First-principles data

- Ra3Ga3NbSi2O14 in C2: r²SCAN mass density 6.20 g/cc, decomposition energy ΔE<sub>d</sub> (compound minus competing phases) 20 meV/atom, cohesive energy of the solid 5.78 eV per atom
- Mg2ScS3 in C2/m: r²SCAN mass density 2.95 g/cc, cohesive energy of the solid 4.45 eV per atom, total density of states (TDOS) at E<sub>F</sub> 0.247 per eV per atom
- Na5As2H in P4mm: PBEsol mass density 2.50 g/cc
- Ba<sub>2</sub>NF in R-3m, No. 166: r²SCAN mass density 5.56 g/cc, decomposition energy ΔE<sub>d</sub> (compound minus competing phases) -10 meV/atom, cohesive energy of the solid 4.39 eV per atom
- calcium magnesium silicide in P4/nmm, No. 129: r²SCAN mass density 2.20 g/cc, decomposition energy ΔE<sub>d</sub> (compound minus competing phases) 25 meV/atom, cohesive energy of the solid 3.30 eV per atom
- NbS<sub>2</sub>F<sub>2</sub> in P-1, No. 2: r²SCAN mass density 3.71 g/cc, decomposition energy ΔE<sub>d</sub> (compound minus competing phases) 12 meV/atom, cohesive energy of the solid 4.87 eV per atom
- Li<sub>5</sub>NiCuSi<sub>2</sub> in P3m1, No. 156: PBEsol mass density 3.09 g/cc, total density of states (TDOS) at E<sub>F</sub> 0.42 per eV per atom
- trisodium thioantimonite in P2<sub>1</sub>3, No. 198: r²SCAN mass density 2.93 g/cc, decomposition energy ΔE<sub>d</sub> (compound minus competing phases) 8 meV/atom, cohesive energy of the solid 3.13 eV per atom